{"compound": "tetragonal Sc3Ru2Ni", "space_group": "P4/mmm", "system": "Fe substituting for Ni, substitution level 1/4", "method": "GGA-PBEsol", "density of states within about 0.4 eV of the Fermi level [states/eV per atom]": 0.692, "spin polarisation near the Fermi level [%]": -19.39, "net spin moment of the cell [μB]": 1.713, "largest spin moment on one atom [μB]": 1.823}